Computed values

At the r2SCAN on HSE06 geometries level, Na at the Zn position neighboring Na at the Zn position in O1 Zn1 (charge -1, spin 1/2, about Cs symmetry, nucleus: Zn with 4 O at 1.92 to 1.99 Å, 3.08 Å from the atom with the most spin) (remark: the isotropic part lacks core polarization) shows a ⁶⁷Zn Fermi contact parameter a of -3.82 MHz and a b(⁶⁷Zn) (hyperfine convention A∥ = a + 2b) of -0.17 MHz.